Calculated properties

| Compound | System | Method | Rise of the Se (at 21.75 fs) [Å] | Rise of the Se (at 52.2 fs) [Å] | Rise of the Se (at 91.16 fs) [Å] | Rise of the Se (at 127.16 fs) [Å] | Rise of the Se (at 175.16 fs) [Å] | Rise of the Se (at 217.16 fs) [Å] |
|---|---|---|---|---|---|---|---|---|
| ML WSe₂ | recoil ejection of Se from the surface, PKA: outermost Se, 3 Se-W bonds to the surface, recoil energy 7.022 eV at polar angle 50° from the outward normal, random unblocked azimuth, 1.51 nm² cell, 0 K, single MD trajectory | r2SCAN molecular dynamics | 0.53 | 1.05 | 1.57 | 2.01 | 2.56 | 3.01 |